| Formula | Symmetry | System | Method | Result |
|---|---|---|---|---|
| Y2Sc2AlN5 | R3m, No. 160 | -2% axial strain in the [1-100] direction | r2SCAN | energy relative to the unstrained cell 4.517 meV/atom; uniaxial stress, positive in tension -6.140 GPa |
| MgZnS2 | P3m1, No. 156 | biaxial ε∥ = -1.2%, (0001) plane | PBEsol | energy relative to the unstrained cell 2.602 meV/atom; mean in-plane stress, positive in tension -1.459 GPa |
| Ga3Al2N4P | R3m, No. 160 | +1% equibiaxial strain in (10-10), other strain components zero | PET-OMAD-S (machine-learned potential) | energy relative to the unstrained cell 2.895 meV/atom; mean in-plane stress, positive in tension 3.621 GPa |
| Al2PSb | Pmc2_1, No. 26 | +2.4% axial strain in the [001] direction | PBEsol | energy relative to the unstrained cell 5.310 meV/atom; uniaxial stress, positive in tension 2.905 GPa |
| Mg4ZnS2Se3 | Imm2 | +1.5% biaxial strain in the (001) plane, other dimensions held | r²SCAN+D4 | energy relative to the unstrained cell 4.003 meV/atom; mean in-plane stress, positive in tension 1.740 GPa |
| B1 indium mononitride | - | -2.4% equibiaxial strain in (110), other strain components zero | LDA | energy relative to the unstrained cell 22.98 meV/atom; mean in-plane stress, positive in tension -12.76 GPa |
| MgZnPb2Br8 | C2/m, No. 12 | -1.5% axial strain in the [010] direction | rVV10 | energy relative to the unstrained cell 0.764 meV/atom; uniaxial stress, positive in tension -0.535 GPa |
| SnGe7Si4 | P1, No. 1 | biaxial ε∥ = -1.6%, (001) plane | GFN1-xTB (tight binding) | energy relative to the unstrained cell 5.969 meV/atom; mean in-plane stress, positive in tension -2.513 GPa |
| In2BNP2 | Cm, No. 8 | -2.25% axial strain in the [001] direction | MACE-MPA-0 (machine-learned potential) | energy relative to the unstrained cell 1.240 meV/atom; uniaxial stress, positive in tension -0.984 GPa |
| Si2SnGe | Cc, No. 9 | +1% axial strain in the [001] direction | SevenNet-0 (machine-learned potential) | energy relative to the unstrained cell 0.500 meV/atom; uniaxial stress, positive in tension 0.653 GPa |
| alpha-mercury(II) sulfide | - | biaxial ε∥ = -4.5%, (10-10) plane | r²SCAN+D3(BJ) | energy relative to the unstrained cell 16.52 meV/atom; mean in-plane stress, positive in tension -2.598 GPa |
| B1 zinc monoxide | - | +1% axial strain in the [001] direction | AM05 | energy relative to the unstrained cell 0.358 meV/atom; uniaxial stress, positive in tension 1.150 GPa |